## clean (100) surface of TiN, C atom (in C3H8N; bonded to 3 H and C) of the adsorbed product of the step Hf(NEtMe)4 → Hf(NEtMe)3* + NEtMe*, at a coverage of 0.86/nm²
PBEsol ΔSCF on r2SCAN+rVV10 geometries results
remark: not checked against measurements; the product may have lower forms; the hole is probably overscreened in this small cell
core-level C 1s binding-energy shift (relative to C bonded to 3 H and C in gaseous Hf(NEtMe)4, after adding the adsorbate-free surface's work function): -1.51 eV